Calculated properties

When Sr2Ir2InSi (P4mm, #99) is calculated with DFT (r2SCAN), the unscreened plasma energy of free electrons is 3.01 eV, the lowest plasmon is 0.65 eV, the width of clear window above plasmon is 0.00 eV, the sunlight absorbed by an opaque piece is 52 %, the daylight through a 10 nm film is 32 % and the width of hyperbolic range is 0.03 eV. When Sr2NiAl4Ge2 (I4/mmm, #139) is calculated with DFT (r2SCAN), the elastic constant (C11) is 148 GPa, the elastic constant (C12) is 31.0 GPa, the elastic constant (C13) is 27.2 GPa, the elastic constant (C33) is 88.6 GPa, the elastic constant (C44) is 43.7 GPa and the elastic constant (C66) is 60.2 GPa.